Simulation summary

cubic Y<sub>4</sub>Se<sub>3</sub>S (Pm-3m, cubic) | PBEsol+SOC (remark: doubtful: the k-mesh, or the interpolation on it, may be too coarse) | density of states within about 0.2 eV of the Fermi level: 0.465 states/eV per atom
orthorhombic NiIrSi<sub>2</sub> (Pmn2<sub>1</sub>, orthorhombic) | vdW-DF | density of states within about 0.2 eV of the Fermi level: 0.177 states/eV per atom
hexagonal Ga<sub>3</sub>Cu<sub>2</sub>La (P6/mmm, hexagonal), -0.8% (10-10) biaxial strain | HSE06 hybrid DFT | density of states within about 0.2 eV of the Fermi level: 0.248 states/eV per atom | energy relative to the unstrained cell: 1.156 meV/atom | mean in-plane stress, positive in tension: -1.159 GPa
cubic CoPtSi (F-43m, cubic) | DFT-LDA | density of states within about 0.2 eV of the Fermi level: 0.504 states/eV per atom | mean Fermi velocity: 5.725 10⁵ m/s